Sr<sub>4</sub>AuIn<sub>3</sub> (Pmm2, no. 25) was studied in r2SCAN meta-GGA, where its E<sub>f</sub> equals -0.59 eV atom⁻¹.
C11H24Cl6In2Te2 (P-1) was studied in mBEEF (remark: doubtful: it includes the strain energy of another functional's geometry), where its E<sub>f</sub> equals -0.37 eV atom⁻¹.
Within r2SCAN meta-GGA, Pt3Pd2In (Fddd) is found to have an E<sub>f</sub> of -0.34 eV atom⁻¹.
Within DFT-LDA, Ba2SOCl2 (C2) is found to have an E<sub>f</sub> of -2.48 eV atom⁻¹.